Computed values

Formula & Symmetry & System & Functional & Wavenumber of the lowest-lying optical phonon at the Brillouin zone centre (negative if imaginary) [cm⁻¹] \\
\hline
ScInS2 & R-3m & - & GGA-PBEsol & 51.73 \\
beta-MoGe2 & I4/mmm & -0.8% uniaxial strain along [001] & GGA-PBEsol & 194.7 \\
HfZrSnSe6 & P312 & -1.5% biaxial strain in the (0001) plane & r2SCAN+D3(BJ) & 43.45 \\
CdIn2SiN4 & I-42m & at 10 GPa & PET-MAD-S 1.6 (machine-learned potential) & 119.5 \\